MACE-MPA-0 (machine-learned potential) run on In3Ga3As2Sb4 (P3m1), neutral arsenic antisite on the indium site (As(In)) (site 3 of 3), 36-atom supercell, elemental reference states finished: formation energy E_f = 1.28 eV
rVV10 run on Bi4Sb2SeTe8 (P3m1), neutral vacancy on the bismuth sublattice (V(Bi)) (site 2 of 4), 45-atom supercell, elemental reference states finished: formation energy E_f = 2.32 eV
rVV10 run on CaH2O2 (P-3m1), neutral vacancy on the hydrogen sublattice (V(H)), 45-atom supercell, elemental reference states finished: formation energy E_f = 2.95 eV
DFT-PBEsol run on Rb2CdPb (Cmcm), neutral vacancy on the rubidium sublattice (V(Rb)), 32-atom supercell, elemental reference states finished: formation energy E_f = 1.07 eV
DFT-r2SCAN run on Mg5Sn2 (C2/c), neutral Mg-on-Sn antisite, 28-atom cell, Mg-rich finished: formation energy E_f = 0.31 eV
DFT (LDA) run on Sn3Ge3Se2Te4 (P1), neutral selenium interstitial (Se(i)), 24-atom supercell, elemental reference states (remark: doubtful: it includes the strain energy of another functional's geometry) finished: formation energy E_f = 1.36 eV
DFT-r2SCAN run on AuCuSi2 (P2/m), neutral gold antisite on the silicon site (Au(Si)), 32-atom supercell, elemental reference states finished: formation energy E_f = 0.68 eV
DFT-PBEsol run on In2Al2AsSb3 (P1), neutral vacancy on the aluminum sublattice (V(Al)) (next to 2 As and 2 Sb), 32-atom supercell, elemental reference states finished: formation energy E_f = 2.57 eV
DFT-HSE06 run on Cu7BiO12 (Im-3), neutral C interstitial, 40-atom cell, from the pure elements (remark: doubtful: it includes the strain energy of another functional's geometry) finished: formation energy E_f = -3.07 eV
DFT-PBEsol run on ZrTiSi2Se2 (P4mm), neutral vacancy on the zirconium sublattice (V(Zr)), 48-atom supercell, elemental reference states finished: formation energy E_f = 4.61 eV
DFT (LDA) run on Pt6PdAl (P4/mmm), neutral Pt-on-Al antisite, 32-atom cell, from the pure elements (remark: doubtful: it includes the strain energy of another functional's geometry) finished: formation energy E_f = 2.73 eV
PET-OMat-S (machine-learned potential) run on Sr2AuZn3 (Fmmm), neutral Sr interstitial, 36-atom cell, from the pure elements finished: formation energy E_f = 2.24 eV
DFT-HSE06 run on Pd3InAs (P1), neutral vacancy on the palladium sublattice (V(Pd)) (site 6 of 6), 30-atom supercell, elemental reference states (remark: doubtful: it includes the strain energy of another functional's geometry) finished: formation energy E_f = 1.63 eV
DFT-HSE06 run on BaAl4Se7 (Pc), neutral selenium interstitial (Se(i)), 24-atom supercell, elemental reference states finished: formation energy E_f = 1.41 eV
optPBE-vdW run on In2NAs (Pmc2_1), neutral vacancy on the indium sublattice (V(In)) (site 1 of 2), 32-atom supercell, elemental reference states (remark: doubtful: it includes the strain energy of another functional's geometry) finished: formation energy E_f = 2.76 eV
DFT-HSE06 run on Y6ZnTe3S2 (C2/m), neutral tellurium antisite on the yttrium site (Te(Y)) (site 2 of 2), 36-atom supercell, elemental reference states (remark: doubtful: it includes the strain energy of another functional's geometry) finished: formation energy E_f = 1.57 eV
DFT-PBEsol run on AgIn5S4Se4 (P-42m), neutral sulfur antisite on the selenium site (S(Se)), 28-atom supercell, elemental reference states finished: formation energy E_f = -0.11 eV
SevenNet-0 (machine-learned potential) run on K2SrThSe4 (P2/m), neutral O interstitial, 32-atom cell, from the pure elements finished: formation energy E_f = -1.33 eV
DFT-PBEsol run on MgLa2YCo (P4/mmm), neutral Y vacancy, 30-atom cell, from the pure elements (remark: doubtful) finished: formation energy E_f = 1.97 eV
DFT-HSE06 run on Ga3Al3N4As2 (P3m1), neutral vacancy on the gallium sublattice (V(Ga)) (next to 4 N), 36-atom supercell, elemental reference states (remark: doubtful: it includes the strain energy of another functional's geometry) finished: formation energy E_f = 1.09 eV
r²SCAN+rVV10 run on Fe2Pt9Zn (P4/mmm), neutral iron antisite on the platinum site (Fe(Pt)) (site 1 of 4), 48-atom supercell, elemental reference states (remark: doubtful: it includes the strain energy of another functional's geometry) finished: formation energy E_f = -0.20 eV
DFT (LDA) run on NaScPb2O6 (R3), neutral vacancy on the lead sublattice (V(Pb)) (site 1 of 2), 30-atom supercell, elemental reference states (remark: doubtful: it includes the strain energy of another functional's geometry) finished: formation energy E_f = 8.42 eV
DFT-PBEsol run on Sc4BiSb2 (I-42d), neutral scandium interstitial (Sc(i)), 28-atom supercell, elemental reference states finished: formation energy E_f = 2.55 eV
revTPSS run on In4Al2P3As3 (R3), neutral vacancy on the phosphorus sublattice (V(P)), 24-atom supercell, elemental reference states (remark: doubtful: it includes the strain energy of another functional's geometry) finished: formation energy E_f = 2.97 eV
DFT-r2SCAN run on Nb4GeC2Sb (P-6m2), neutral Sb interstitial, 32-atom cell, from the pure elements (remark: doubtful) finished: formation energy E_f = 3.93 eV
DFT-PBEsol run on In5GaP5As (Pmm2), neutral In vacancy (site 5 of 5), 24-atom cell, from the pure elements finished: formation energy E_f = 3.19 eV
SevenNet-l3i5 (machine-learned potential) run on Mg2CdZnO4 (Cm), neutral hydrogen interstitial (H(i)), 32-atom supercell, elemental reference states finished: formation energy E_f = 0.53 eV
DFT-HSE06 run on ZrS2Br2, neutral S-on-Br antisite in a sheet, 30-atom cell, from the pure elements finished: formation energy E_f = 2.00 eV
PET-OMat-S (machine-learned potential) run on MgCdZn2O4 (Cmmm), neutral magnesium antisite on the cadmium site (Mg(Cd)), 32-atom supercell, elemental reference states finished: formation energy E_f = -3.56 eV
SCAN+rVV10 run on Rb5H3Cl2 (C2/m), neutral vacancy on the rubidium sublattice (V(Rb)) (12-fold site), 30-atom supercell, elemental reference states (remark: doubtful: it includes the strain energy of another functional's geometry) finished: formation energy E_f = 3.23 eV
DFT-PBEsol run on ScZnSn (Pnma), neutral vacancy on the tin sublattice (V(Sn)), 24-atom supercell, elemental reference states finished: formation energy E_f = 1.49 eV
DFT-PBEsol run on Ti5TaSb2 (P-4m2), neutral titanium antisite on the antimony site (Ti(Sb)), 32-atom supercell, elemental reference states finished: formation energy E_f = 1.39 eV